Calculated properties

Compound	Space group	Theory	Remark	Result
Sc2CrH6	Fm-3m	HLE16	doubtful	average high-frequency dielectric constant 14.23; long-wavelength index of refraction (isotropic average) 3.772
B1 ScS	-	DFT-r2SCAN	-	average DOS within approximately ±0.4 eV of the Fermi level 0.519 states/eV per atom
SrSnO2	Pmmn	r2SCAN+D3(BJ)	-	volume 20.6 Å³ per atom
trigonal BaVRuO6	P312	DFT-r2SCAN	not the ground state	formation enthalpy -2.18 eV/atom